DFT results

A Si atom (bonded to N and 3 C; one of 2 alike) of intact adsorbed SiMe3(NHSiMe3) on F-terminated amorphous HfO2 (6.7 F nm⁻²) (surface concentration Γ = 0.84 nm⁻²) was studied in r2SCAN ΔSCF on r2SCAN+rVV10 geometries (remark: its lab check passed, but had no case like this; one small patch, and a learned potential made the glass; the surface is metastable, as it has a lower form), where its core-level Si 2p3/2 binding energy (from the vacuum level of the adsorbate-free surface, calibrated to one measured line) equals 106.33 eV.
A Si atom (in SiH2; bonded to 2 H, and to 2 Si and 2 Ti of the surface) of reacted SiH3Cl (split into SiH3 (on Si and Ti) and Cl (on Ti)) on clean C54 TiSi2(001) surface (surface concentration Γ = 0.64 nm⁻²) was studied in PBEsol ΔSCF on r2SCAN+rVV10 geometries (remark: its lab check passed, but had no case like this; the thin slab distorts; the surface is metastable, as it has a lower form; other products may be lower), where its core-level Si 2p3/2 binding energy (from the Fermi level, calibrated to one measured line) equals 100.05 eV and its core-level Si 2p3/2 binding-energy shift (relative to the substrate's own line) equals 0.90 eV.
A surface Si atom (bonded to 3 N, and to Ru of the adsorbate; 0.2 Å below the adsorbate-free surface's top heavy atom) beside intact adsorbed Ru(EtCp)2 on clean (0001) surface of β-Si3N4 (surface concentration Γ = 0.67 nm⁻²) was studied in HSE06 ΔSCF on r2SCAN+rVV10 geometries (remark: its lab check passed, but had no case like this; the surface is metastable, as it has a lower form; partly dissociated, with a bond stretched by over 18%), where its core-level Si 2p3/2 binding energy (from the vacuum level of the adsorbate-free surface, calibrated to one measured line) equals 106.38 eV and its core-level Si 2p3/2 binding-energy shift (relative to the substrate's own line) equals -0.43 eV.
Within PBEsol ΔSCF on r2SCAN+rVV10 geometries, a surface Si atom (bonded to O and 2 C, and to O of the adsorbate; 1.5 Å below the adsorbate-free surface's top heavy atom) beside reacted acetone (turned into C4H9O (with CH3 from the slab, on Si)) on amorphous SiO2 (OSiMe3: 2.1 nm⁻², OH: 2.1 nm⁻²) (surface concentration Γ = 0.69 nm⁻²) (remark: its lab check passed, but had no case like this; one small patch, and a learned potential made the glass; the surface is metastable, as it has a lower form; other products may be lower) is found to have a core-level Si 2p3/2 binding energy (from the vacuum level of the adsorbate-free surface, calibrated to one measured line) of 106.06 eV and a core-level Si 2p3/2 binding-energy shift (relative to the substrate's own line) of -2.07 eV.
A Si atom (in SiH3; bonded to 3 H, and to Ge of the surface) of reacted SiH3Cl (split into SiH3 (on Ge) and Cl (on Ge)) on pristine p(2×2)-reconstructed Ge(100) with buckled dimers (surface concentration Γ = 0.78 nm⁻²) was studied in PBEsol ΔSCF on r2SCAN+rVV10 geometries (remark: its lab check passed, but had no case like this; other products may be lower), where its core-level Si 2p3/2 binding energy (from the vacuum level of the adsorbate-free surface, calibrated to one measured line) equals 104.84 eV.
Within HSE06 ΔSCF on r2SCAN+rVV10 geometries, a Si atom (in SiH2; bonded to 2 H, and to 2 O of the surface) of the adsorbed product of the step O-H* + O-SiH3* → (O)2SiH2* + H2 (earlier: SiH3(NiPr2) binds at O-H and loses NiPr2 as HNiPr2) on hydroxylated alpha-phase Al2O3 (0001) with 15.3 × 10¹⁴ bridging OH groups per cm² (surface concentration Γ = 0.73 nm⁻²) (remark: its lab check passed, but had no case like this; the product may have lower forms) is found to have a core-level Si 2p3/2 binding energy (from the vacuum level of the adsorbate-free surface, calibrated to one measured line) of 105.52 eV.
Within PBEsol ΔSCF on r2SCAN+rVV10 geometries, a Si atom (in SiH3; bonded to 3 H, and to O of the surface) of the adsorbed product of the step O-H* + SiH3(NiPr2) → O-SiH3* + HNiPr2 on hydroxylated monoclinic ZrO2(-111), with 2.3 terminal OH, 2.3 bridging OH and 2.3 H2O per nm² (coverage 0.75 per nm²) (remark: its lab check passed, but had no case like this; the product may have lower forms) is found to have a core-level Si 2p3/2 binding energy (from the vacuum level of the adsorbate-free surface, calibrated to one measured line) of 105.94 eV.
Within HSE06 ΔSCF on r2SCAN+rVV10 geometries, a surface Si atom (bonded to 3 Si, and to Cl of the adsorbate; 2.1 Å below the adsorbate-free surface's top heavy atom) beside reacted ClF3 (split into Cl (on Si) and 3 × F (on Si)) on Si(110), with one H on each top Si atom (coverage 0.80 per nm²) (remark: other products may be lower) is found to have a core-level Si 2p3/2 binding energy (from the vacuum level of the adsorbate-free surface, calibrated to one measured line) of 104.80 eV and a core-level Si 2p3/2 binding-energy shift (relative to the substrate's own line) of 0.84 eV.
A Si atom (in H6NSi2; bonded to 3 H and N; one of 2 alike) of reacted trisilylamine (split into SiH3 (on Ge) and H6NSi2 (on Si)) on adsorbate-free (100) surface of Si0.5Ge0.5 with p(2×2)-ordered tilted dimers (surface concentration Γ = 0.82 nm⁻²) was studied in PBEsol ΔSCF on r2SCAN+rVV10 geometries (remark: its lab check passed, but had no case like this; one random arrangement of the alloy; other products may be lower), where its core-level Si 2p3/2 binding energy (from the vacuum level of the adsorbate-free surface, calibrated to one measured line) equals 105.57 eV and its core-level Si 2p3/2 binding-energy shift (relative to the substrate's own line) equals 1.28 eV.
Within HSE06 ΔSCF on r2SCAN+rVV10 geometries, a Si atom (in Cl5Si2; bonded to 3 Cl and Si) of the adsorbed product of the step O-H* + Si2Cl6 → O-Si(SiCl3)Cl2* + HCl (SiCl3 = trichlorosilyl) on AlN(10-10) fully covered with Al-OH and N-H groups (one OH per top Al, one H per top N) (surface concentration Γ = 1.08 nm⁻²) (remark: its lab check passed, but had no case like this; the surface is metastable, as it has a lower form; the product may have lower forms) is found to have a core-level Si 2p3/2 binding energy (from the vacuum level of the adsorbate-free surface, calibrated to one measured line) of 107.91 eV.
A surface Si atom (bonded to 6 Ni and Si, and to Ti of the adsorbate; 1.4 Å below the adsorbate-free surface's top heavy atom) beside reacted TiI4 (split into I2Ti (on Ni and Si), I (on Si) and I (on Ni)) on bare, unpassivated NiSi(010) (space group No. 62, Pnma setting, b shortest) (surface concentration Γ = 0.89 nm⁻²) was studied in r2SCAN ΔSCF on r2SCAN+rVV10 geometries (remark: its lab check passed, but had no case like this; the thin slab distorts; the surface is metastable, as it has a lower form; other products may be lower), where its core-level Si 2p3/2 binding energy (from the Fermi level, calibrated to one measured line) equals 99.48 eV, its core-level Si 2p3/2 binding-energy shift (relative to the substrate's own line) equals -0.09 eV, its initial-state part of the Si 2p3/2 shift (relative to the substrate's own line) equals -0.11 eV and its final-state (screening) part of the Si 2p3/2 shift (relative to the substrate's own line) equals 0.02 eV.
Within r2SCAN ΔSCF on r2SCAN+rVV10 geometries, a surface Si atom (bonded to 3 Co and 2 Si, and to F of the adsorbate; 0.3 Å below the adsorbate-free surface's top heavy atom; one of 2 alike) beside intact adsorbed MoF6 on bare CoSi2(111) slab whose topmost trilayer is Si–Co–Si (surface concentration Γ = 0.91 nm⁻²) (remark: its lab check passed, but had no case like this; partly dissociated, with a bond stretched by over 18%; at best metastable, as a reacted form is lower) is found to have a core-level Si 2p3/2 binding energy (from the Fermi level, calibrated to one measured line) of 100.15 eV, a core-level Si 2p3/2 binding-energy shift (relative to the substrate's own line) of 0.76 eV, an initial-state part of the Si 2p3/2 shift (relative to the substrate's own line) of 0.64 eV and a final-state (screening) part of the Si 2p3/2 shift (relative to the substrate's own line) of 0.12 eV.
Within PBEsol ΔSCF on r2SCAN+rVV10 geometries, a Si atom (in C3H9Si; bonded to 3 C, and to O of the surface) of reacted SiMe3Cl (split into C3H9Si (on O) and Cl (on La)) on hydroxylated (0001) surface of hexagonal La2O3 with 10.0 OH groups per nm² (surface concentration Γ = 0.83 nm⁻²) (remark: its lab check passed, but had no case like this; one of several forms of this termination; the surface is metastable, as it has a lower form; other products may be lower; a little less sure, as it converged slowly) is found to have a core-level Si 2p3/2 binding energy (from the vacuum level of the adsorbate-free surface, calibrated to one measured line) of 104.22 eV.
A Si atom (in H2ISi; bonded to 2 H and I, and to P of the surface) of reacted SiH2I2 (split into H2ISi (on In and P) and I (on In)) on pristine InP (110) facet (surface concentration Γ = 0.68 nm⁻²) was studied in r2SCAN ΔSCF on r2SCAN+rVV10 geometries (remark: its lab check passed, but had no case like this; other products may be lower), where its core-level Si 2p3/2 binding energy (from the vacuum level of the adsorbate-free surface, calibrated to one measured line) equals 106.25 eV.
Within HSE06 ΔSCF on r2SCAN+rVV10 geometries, a Si atom (in H7NSi3; bonded to 3 H and N) of reacted trisilylamine (split into H7NSi3 (on N) and 2 × H (on Ga)) on pristine GaN (10-10) facet (surface concentration Γ = 1.01 nm⁻²) (remark: its lab check passed, but had no case like this; other products may be lower) is found to have a core-level Si 2p3/2 binding energy (from the vacuum level of the adsorbate-free surface, calibrated to one measured line) of 106.53 eV.
A Si atom (in SiH2; bonded to 2 H, and to N of the surface) of the adsorbed product of the step SiH3* → SiH2* + H* (earlier: SiH3(NiPr2) dissociates at its bond to NiPr2) on pristine TiN (100) facet (surface concentration Γ = 0.86 nm⁻²) was studied in r2SCAN ΔSCF on r2SCAN+rVV10 geometries (remark: its lab check passed, but had no case like this; the product may have lower forms), where its core-level Si 2p3/2 binding energy (from the Fermi level, calibrated to one measured line) equals 100.50 eV.
A Si atom (in SiH; bonded to H, and to 3 Ir of the surface) of the adsorbed product of the step SiH3* → SiH2* + H* (earlier: SiH4 dissociates at its bond to H) on bare Ir(111) (coverage 0.98 per nm²) was studied in PBEsol ΔSCF on r2SCAN+rVV10 geometries (remark: its lab check passed, but had no case like this; one H had left the Si atom beforehand, which the equation doesn't show; the product may have lower forms), where its core-level Si 2p3/2 binding energy (from the Fermi level, calibrated to one measured line) equals 99.72 eV.
Within PBEsol ΔSCF on r2SCAN+rVV10 geometries, a Si atom (in Cl5Si2; bonded to 3 Cl and Si) of reacted Si2Cl6 (split into Cl5Si2 (on As) and Cl (on Ga)) on pristine In0.5Ga0.5As (110) facet (surface concentration Γ = 0.69 nm⁻²) (remark: its lab check passed, but had no case like this; the alloy is an ordered stand-in; other products may be lower) is found to have a core-level Si 2p3/2 binding energy (from the vacuum level of the adsorbate-free surface, calibrated to one measured line) of 107.61 eV.
A Si atom (in C3H9Si; bonded to 3 C, and to 3 Ta of the surface) of reacted SiMe3Cl (split into C3H9Si (on Ta) and Cl (on Ta)) on clean Ta(110) surface (surface concentration Γ = 0.81 nm⁻²) was studied in RPBE ΔSCF on r2SCAN+rVV10 geometries (remark: its lab check passed, but had no case like this; other products may be lower), where its core-level Si 2p3/2 binding energy (from the Fermi level, calibrated to one measured line) equals 99.83 eV.
Within r2SCAN ΔSCF on r2SCAN+rVV10 geometries, a Si atom (bonded to 2 N and 2 C) of intact adsorbed SiMe2(NMe2)2 on pristine MgO (100) facet (surface concentration Γ = 0.71 nm⁻²) (remark: its lab check passed, but had no case like this) is found to have a core-level Si 2p3/2 binding energy (from the vacuum level of the adsorbate-free surface, calibrated to one measured line) of 106.26 eV.
Within PBEsol ΔSCF on r2SCAN+rVV10 geometries, a Si atom (bonded to 3 Cl and Si) of intact adsorbed Si2Cl6 on clean Al(111) surface (surface concentration Γ = 0.91 nm⁻²) (remark: its lab check passed, but had no case like this; partly dissociated, with a bond stretched by over 18%; at best metastable, as a reacted form is lower) is found to have a core-level Si 2p3/2 binding energy (from the Fermi level, calibrated to one measured line) of 102.26 eV.
Within r2SCAN ΔSCF on r2SCAN+rVV10 geometries, a Si atom (in C6H12NSi2; bonded to N and 3 C; one of 2 alike) of reacted SiMe3(NHSiMe3) (split into C6H12NSi2 (on Ti) and 7 × H (on Ti)) on clean Ti(0001) surface (surface concentration Γ = 0.84 nm⁻²) (remark: its lab check passed, but had no case like this; other products may be lower) is found to have a core-level Si 2p3/2 binding energy (from the Fermi level, calibrated to one measured line) of 100.63 eV.
Within HSE06 ΔSCF on r2SCAN+rVV10 geometries, a Si atom (in Cl2HSi; bonded to H and 2 Cl, and to O of the surface) of reacted SiHCl3 (split into Cl2HSi (on O) and Cl (on Zn)) on hydroxylated (0001) surface of wurtzite ZnO with 5.6 bridging OH groups per nm² (surface concentration Γ = 0.92 nm⁻²) (remark: its lab check passed, but had no case like this; the slab has an unscreened polarization field; the slab's own field lowers the top's lines by roughly 0.2 eV against the substrate's; other products may be lower) is found to have a core-level Si 2p3/2 binding energy (from the vacuum level of the adsorbate-free surface, calibrated to one measured line) of 105.84 eV.
Within PBEsol ΔSCF on r2SCAN+rVV10 geometries, a surface Si atom (bonded to 2 O and N, and to C of the adsorbate; 1.7 Å below the adsorbate-free surface's top heavy atom) beside reacted CO (turned into CH2NO (with NH2 from the slab, on Si)) on a-Si2N2O with 1.7 NH2/nm², 3.4 OH/nm² and 3.4 NH/nm² (surface concentration Γ = 0.85 nm⁻²) (remark: its lab check passed, but had no case like this; one small patch, and a learned potential made the glass; the surface is metastable, as it has a lower form; other products may be lower) is found to have a core-level Si 2p3/2 binding energy (from the vacuum level of the adsorbate-free surface, calibrated to one measured line) of 106.67 eV and a core-level Si 2p3/2 binding-energy shift (relative to the substrate's own line) of 0.21 eV.